Computed values

Within hybrid DFT (HSE06), monoclinic ordered CaSn2Se1.5S1.5 [No. 10] (SL with (m, n) = (1, 1)) is found to have a m_e* of 0.21 m₀. Within TPSS, tetragonal FeCoNi2 [No. 123] is found to have an electronic DOS in a window of about ±0.4 eV centered on the Fermi energy of 0.704 states/eV per atom, a spin polarization P close to the Fermi level of -45.09 % and a maximum local spin moment of 2.737 μ_B.